{"compound": "La5AgSn2", "space_group": "I4/mmm", "method": "DFT (r2SCAN)", "absorption of a small sphere in water (400 to 700 nm) [μm²/μm³]": 20, "absorption of a small sphere in water (700 to 1350 nm) [μm²/μm³]": 5.2}
{"compound": "Nb3Rh2In3", "space_group": "P-62m", "method": "DFT (r2SCAN)", "mean Bader basin volume (Nb) [Å³]": 15.3, "mean Bader basin volume (Rh) [Å³]": 19.0, "mean Bader basin volume (In) [Å³]": 20.6}
{"compound": "Ca2Rh4PtB4", "space_group": "Fmmm", "method": "DFT (r2SCAN)", "states at Fermi level with spin-orbit coupling [per eV per atom]": 0.10, "cohesive energy with spin-orbit coupling [eV/atom]": 5.73}
{"compound": "C17H18O2", "space_group": "P21", "method": "r2SCAN+rVV10", "energy above hull [meV/atom]": 165, "cohesive energy [eV/atom]": 4.96, "density [g/cm³]": 1.28}
{"compound": "RbKCo2Br8", "space_group": "P1", "method": "r2SCAN+U+rVV10", "formation energy [eV/atom]": -0.90}
{"compound": "CdIn2SnBr6", "space_group": "P4mm", "method": "r2SCAN+rVV10", "mean Bader charge (Cd) [e]": 1.07, "mean Bader charge (In) [e]": 0.77, "mean Bader charge (Sn) [e]": 1.21, "mean Bader charge (Br) [e]": -0.64}
{"compound": "Pd7Al2Sn", "space_group": "I4/mmm", "method": "DFT (r2SCAN)", "shear modulus [GPa]": 46.2, "Young's modulus [GPa]": 126, "Poisson ratio": 0.36, "density [g/cm³]": 9.50, "hydrostatic bulk modulus [GPa]": 152, "universal anisotropy index": 0.24}
{"compound": "BaAu2Si2", "space_group": "P4/nmm", "method": "DFT (r2SCAN)", "states at the Fermi level [per eV per atom]": 0.46}
{"compound": "Ba2Gd(CO3)2F3", "space_group": "Pbcn", "method": "DFT (r2SCAN)", "Curie Weiss temperature [K]": -0.30}
{"compound": "NpTaO4", "space_group": "P2/c", "method": "r2SCAN+U", "nearest neighbours (Ta–O) [Å]": 1.88, "nearest neighbours (Np–O) [Å]": 2.39}
{"compound": "MgMnV(PO4)2F2", "space_group": "P1", "method": "hybrid DFT (HSE06)", "theoretical least direct gap [eV]": 1.65}
{"compound": "LaNpF6", "space_group": "Imm2", "method": "DFT (r2SCAN)", "electron density of states mass [m_e]": 31, "effective density of conduction states at 300 K [per cm³]": 4.3e+21, "distance to the next conduction band of its spin [eV]": 0.00, "distance to the conduction bottom of the other spin [eV]": 0.10, "hole density of states mass [m_e]": 42, "effective density of valence states at 300 K [per cm³]": 6.8e+21}
{"compound": "Sr3Al4Sn2", "space_group": "P-62m", "method": "DFT (r2SCAN)", "remark": "metallic, and in good metals electrons carry most of the heat", "bulk over shear modulus": 1.81, "longitudinal sound speed [km/s]": 4.32, "transverse sound speed [km/s]": 2.44, "mean sound speed [km/s]": 2.71, "Debye temperature [K]": 271, "minimum lattice thermal conductivity [W/(m K)]": 0.57}
{"compound": "Mg7Pd2In2", "space_group": "Immm", "method": "DFT (r2SCAN)", "elastic constant (C44) [GPa]": 35.2, "elastic constant (C55) [GPa]": 46.5, "elastic constant (C66) [GPa]": 25.2}
{"compound": "TaW2Se4S2", "space_group": "R3m", "method": "r2SCAN+rVV10", "mean Bader basin volume (Ta) [Å³]": 12.5, "mean Bader basin volume (W) [Å³]": 14.3, "mean Bader basin volume (Se) [Å³]": 23.7, "mean Bader basin volume (S) [Å³]": 23.0}
{"compound": "ScPdAu6", "space_group": "C2/m", "method": "DFT (r2SCAN)", "permittivity at 633 nm (ε1)": -1.3, "permittivity at 633 nm (ε2)": 15}